| crystal | case | theory | remark | isotropic ²⁹Si hyperfine parameter A_iso [MHz] | axial spin-dipolar term b of the ²⁹Si A-tensor (A∥ = a_iso + 2b) [MHz] |
|---|---|---|---|---|---|
| c-silicon | C_{Si}-Hᵢ, charge 0, spin 1/2, about C3v symmetry, nucleus: Si with 4 Si at 2.35 to 2.36 Å, 5.68 Å from the atom with the most spin, mean of 3 alike | PBEsol on HSE06 geometries | the isotropic part lacks core polarization | -25.3 | -2.16 |